ZrO₂ in the polar orthorhombic (Pca2₁) phase with anion-site N (3.12%) and compensating vacancies on 1.56% of the O sites, (111) film at 0% biaxial strain, Zr32O61N2 cell, uniform polarization reversal through the tetragonal structure by DFT-PBEsol (remark: not checked against measurements) -> switching barrier E_b 32.6 meV per formula unit, total energy change on polarization reversal with the dopant configuration frozen 11.1 meV per formula unit, P_s along c (ΔP/2) 49.8 μC/cm²
Be-doped wurtzite ZnO with Be on 25% of cation sites, (0001) film at -3% biaxial strain, one quasi-random Zn36Be12O48 cell, uniform polarization reversal through the layered hexagonal structure by HSE06 on r2SCAN+rVV10 geometries (remark: not checked against measurements; the band's highest image may be no saddle) -> switching barrier E_b 271.4 meV per formula unit
Sc/H co-substituted polar orthorhombic HfO₂, Sc at 6.25% of the cation sublattice and H at 3.12% of the anion sublattice, stress-free, one quasi-random Hf30Sc2O62H2 cell, lowest unconstrained path found for polarization reversal in 32 formula units by DFT-r2SCAN (remark: not checked against measurements) -> switching barrier E_b 54.1 meV per formula unit
polar o-Hf₀.₅Zr₀.₅O₂ with 6.25% of the cations replaced by Mg and 3.12% of the O sites left vacant as compensation, (111) film at -2% biaxial strain, one quasi-random Hf15Zr15Mg2O62 cell, uniform polarization reversal through the tetragonal structure by r2SCAN+rVV10 (remark: not checked against measurements; the tetragonal structure is distorted) -> switching barrier E_b 23.0 meV per formula unit, total energy change on polarization reversal with the dopant configuration frozen 14.0 meV per formula unit, P_s along c (ΔP/2) 44.2 μC/cm², spontaneous polarization in the film thickness direction 26.4 μC/cm²